First-principles data

| compound | space group | system | functional | remark | result |
|---|---|---|---|---|---|
| α-aluminum(III) oxide | - | Si on the Al site neighboring Cl on the O site (Si_Al–Cl_O), charge -1, spin 1/2, about C1 symmetry, nucleus: O with 3 Al at 1.83 to 1.94 Å and 1 Si at 1.84 Å, 1.84 Å from the atom with the most spin | HSE | - | isotropic hyperfine interaction with the oxygen-17 nucleus -54.3 MHz; ¹⁷O anisotropic HFCC A_aniso (A∥ = A_iso + 2A_aniso) -9.43 MHz; ¹⁷O quadrupole coupling constant -1.82 MHz; EFG asymmetry (Vxx − Vyy)/Vzz 0.61; net spin within the atom's Voronoi cell 0.065 electrons; integrated s spin density inside the atomic PAW sphere 0.006 electrons |
| MgO | Fm-3m | N on O's site next to a vacancy of Mg, charge -1, spin 1, about C2v symmetry, nucleus: O with 5 Mg at 1.99 to 2.06 Å, 3.05 Å from the atom with the most spin, mean of 4 alike | HSE | - | isotropic hyperfine interaction with the oxygen-17 nucleus -2.45 MHz; ¹⁷O anisotropic HFCC A_aniso (A∥ = A_iso + 2A_aniso) -2.34 MHz; ¹⁷O quadrupole coupling constant 1.22 MHz; EFG asymmetry (Vxx − Vyy)/Vzz 0.28; net spin within the atom's Voronoi cell 0.024 electrons; integrated s spin density inside the atomic PAW sphere 0.001 electrons |
| monoclinic HfO2 | P21/c | Al on Hf's site next to Ta on Hf's site, charge +1, spin 1/2, about C1 symmetry, nucleus: O with 3 Hf at 2.03 to 2.16 Å, 2.76 Å from the atom with the most spin | DD-PBE0 on HSE06 geometries | a lower, rearranged state exists | isotropic hyperfine interaction with the oxygen-17 nucleus -8.21 MHz; ¹⁷O anisotropic HFCC A_aniso (A∥ = A_iso + 2A_aniso) -7.42 MHz; ¹⁷O quadrupole coupling constant 1.27 MHz; net spin within the atom's Voronoi cell 0.041 electrons |
| rutile titanium(IV) oxide | P4₂/mnm, No. 136 | Pd on the Ti site (Pd_Ti), charge -1, spin 1/2, about D2h symmetry, nucleus: O with 2 Ti at 1.88 to 1.97 Å and 1 Pd at 2.02 Å, 2.02 Å from the atom with the most spin, mean of 4 alike | DD-PBE0 on HSE06 geometries | - | isotropic hyperfine interaction with the oxygen-17 nucleus -15.1 MHz; ¹⁷O anisotropic HFCC A_aniso (A∥ = A_iso + 2A_aniso) -2.09 MHz; ¹⁷O quadrupole coupling constant -5.72 MHz; net spin within the atom's Voronoi cell 0.011 electrons |
| alpha-quartz SiO2 | P3221 | B on Si's site next to Zr on Si's site, charge 0, spin 1/2, about C1 symmetry, nucleus: O with 1 B at 1.49 Å and 1 Si at 1.64 Å, 2.09 Å from the atom with the most spin | r²SCAN on HSE06 geometries | in a test radical the isotropic part was over 25% off the all-electron value | isotropic hyperfine interaction with the oxygen-17 nucleus -53.0 MHz; ¹⁷O anisotropic HFCC A_aniso (A∥ = A_iso + 2A_aniso) -64.3 MHz |
| monoclinic zirconium(IV) oxide | P2₁/c, No. 14 | Ge on the Zr site neighboring Cl on the O site (Ge_Zr–Cl_O), charge 0, spin 1/2, on the O site with 3 Zr at a mean 2.09 Å, about C1 symmetry, nucleus: O with 1 Ge at 1.82 Å and 2 Zr at 2.06 to 2.17 Å, 1.82 Å from the atom with the most spin | r²SCAN on HSE06 geometries | this charge is never the stable one; in a test radical the isotropic part was over 25% off the all-electron value | isotropic hyperfine interaction with the oxygen-17 nucleus -31.3 MHz; ¹⁷O anisotropic HFCC A_aniso (A∥ = A_iso + 2A_aniso) -8.25 MHz |
| β-gallium sesquioxide | - | Cl on the O site neighboring Be on the Ga site (Cl_O–Be_Ga), charge +1, spin 1/2, on the Ga site with 4 O at a mean 1.84 Å and the O site with 3 Ga at a mean 1.91 Å, about C1 symmetry, nucleus: O with 3 Ga at 1.88 to 2.03 Å, 2.31 Å from the atom with the most spin | PBEsol on HSE06 geometries | - | isotropic hyperfine interaction with the oxygen-17 nucleus -42.6 MHz; ¹⁷O anisotropic HFCC A_aniso (A∥ = A_iso + 2A_aniso) -50.6 MHz; ¹⁷O quadrupole coupling constant -0.65 MHz; net spin within the atom's Voronoi cell 0.319 electrons |
| HfZrO₄ (hafnium zirconate) | Pc, No. 7 | Si on the Hf site neighboring Mg on the Hf site (Si_Hf–Mg_Hf), polar orthorhombic phase, Hf and Zr in alternate (001) planes, charge -1, spin 1/2, about C1 symmetry, nucleus: O with 2 Hf at 2.08 to 2.15 Å, 1 Zr at 2.20 Å and 1 O at 2.34 Å, 2.34 Å from the atom with the most spin | PBEsol on HSE06 geometries | this charge is never the stable one | isotropic hyperfine interaction with the oxygen-17 nucleus -28.6 MHz; ¹⁷O anisotropic HFCC A_aniso (A∥ = A_iso + 2A_aniso) -41.5 MHz; ¹⁷O quadrupole coupling constant -2.94 MHz; net spin within the atom's Voronoi cell 0.264 electrons |
| rutile SnO2 | P42/mnm | Ni on Sn's site, charge -1, spin 3/2, about D2h symmetry, nucleus: O with 1 Ni at 2.03 Å and 2 Sn at 2.03 to 2.04 Å, 2.03 Å from the atom with the most spin, mean of 4 alike | PBEsol on HSE06 geometries | the ground state is unsure | isotropic hyperfine interaction with the oxygen-17 nucleus -19.5 MHz; ¹⁷O anisotropic HFCC A_aniso (A∥ = A_iso + 2A_aniso) -4.92 MHz; ¹⁷O quadrupole coupling constant 6.00 MHz; net spin within the atom's Voronoi cell 0.144 electrons |
| bixbyite diindium trioxide | - | Zn on the In site neighboring Al on the In site (Zn_In–Al_In), charge 0, spin 1/2, on the In site with 6 O at a mean 2.18 Å and the In site with 6 O at a mean 2.19 Å, about C1 symmetry, nucleus: O with 1 Al at 1.99 Å and 2 In at 2.24 to 2.35 Å, with the most spin | HSE | a lower, rearranged state exists | isotropic hyperfine interaction with the oxygen-17 nucleus -49.1 MHz; ¹⁷O anisotropic HFCC A_aniso (A∥ = A_iso + 2A_aniso) -121 MHz; ¹⁷O quadrupole coupling constant -13.0 MHz; EFG asymmetry (Vxx − Vyy)/Vzz 0.13; net spin within the atom's Voronoi cell 0.809 electrons; integrated s spin density inside the atomic PAW sphere 0.012 electrons |
| zircon-type hafnium(IV) silicate | - | Fe on the Hf site (Fe_Hf), charge -2, spin 2, about D2d symmetry, nucleus: O with 1 Si at 1.60 Å, 1 Hf at 2.15 Å and 1 Fe at 2.16 Å, 2.16 Å from the atom with the most spin, mean of 4 alike | r²SCAN on HSE06 geometries | in a test radical the isotropic part was over 25% off the all-electron value | isotropic hyperfine interaction with the oxygen-17 nucleus -12.2 MHz; ¹⁷O anisotropic HFCC A_aniso (A∥ = A_iso + 2A_aniso) -1.59 MHz |
| cubic yttrium sesquioxide | - | H interstitial neighboring Al on the Y site (Hᵢ–Al_Y), charge +2, spin 1/2, on the Y site with 6 O at a mean 2.28 Å, about C1 symmetry, nucleus: O with 4 Y at 2.23 to 2.38 Å, 2.75 Å from the atom with the most spin | PBEsol on HSE06 geometries | - | isotropic hyperfine interaction with the oxygen-17 nucleus -10.9 MHz; ¹⁷O anisotropic HFCC A_aniso (A∥ = A_iso + 2A_aniso) -19.9 MHz; net spin within the atom's Voronoi cell 0.129 electrons |